First-principles data

Compound & Space group & System & Functional & Result & measured \\
\hline
rhombohedral Si3N4 & R3c & - & r2SCAN meta-GGA & heat of formation -1.12 eV per atom & Si3N4 (β, P63): formation enthalpy = -1.261 eV/atom \\
hexagonal Sc5Ge3 & P63/mcm & - & r2SCAN meta-GGA & ρ_calc 4.57 g/cm³; energy relative to competing phases -107 meV atom⁻¹; cohesive energy per atom 4.89 eV per atom; density of states at the Fermi level 0.55 per eV per atom & - \\
CsCaLaNi6P6 & P4/nmm & - & r2SCAN meta-GGA & computed E_g 0.00 eV & - \\
LiAuAl2 & Fm-3m & (110) surface & r2SCAN meta-GGA & surface energy γ 0.50 J/m^2 & - \\
orthorhombic Be3Li3As2P & Cmcm & - & r2SCAN meta-GGA & lattice thermal conductivity κ_a at 300 K from r2SCAN BTE calculations 3.65 W/mK; lattice contribution to the thermal conductivity along b at 300 K (Boltzmann transport, r2SCAN meta-GGA) 3.79 W/mK; lattice thermal conductivity along the c axis at 300 K (BTE, r2SCAN) 1.19 W/mK; MFP below which phonons contribute 50% of κ_lat at 300 K (r²SCAN, BTE) 10.5 nm; isotropic average of the lattice thermal conductivity tensor at 300 K without isotopic disorder (phonon Boltzmann equation, r2SCAN meta-GGA) 2.89 W/mK; 4ph scattering rate Γ_4ph normalised by the total rate for heat-carrying modes at 300 K (BTE with r2SCAN force constants) 20.5 % & - \\
tetragonal Ge5AsTe4 & I4/mmm & - & r2SCAN+rVV10 & V/N 24.8 Å³ per atom & - \\
tetragonal CdSb2 & I4122 & temperature: 600, bands: hse06, carriers: holes, doping: 19 & perturbation theory (r2SCAN) & high-frequency dielectric constant used as input to AMSET 18.6 & - \\
Cu2TiTe3 & Pmmn & - & r2SCANh & heat of formation -0.51 eV per atom & - \\